r2SCAN molecular dynamics run on initially clean TiN(100) surface with O added to a coverage of 11.2 × 10¹⁴ cm⁻², recoil ejection of Ti from the surface, kick along the outward normal to the Ti atom, which has 1 Ti-N and 4 Ti-O bonds to the surface and lies 0.42 Å below the highest atom, 0.71 nm² cell at 0 K, one trajectory after a recoil of 23.52 eV finished: maximum restoring force on the Ti atom = 9.18 eV/Å, outward z-displacement of Ti at max. force = 1.61 Å, emission angle with respect to the normal at the moment the titanium escapes the surface = 20 °, lateral translational energy of Ti upon detachment from the surface = 0.26 eV, substrate kinetic energy as the titanium atom escapes from the surface = 2.35 eV, maximum atomic displacement in the slab as the Ti atom clears the surface = 1.45 Å